Calculations on ZrV3C4 [Pm-3m, #221] with WC yield a bulk modulus B0 of 281 GPa.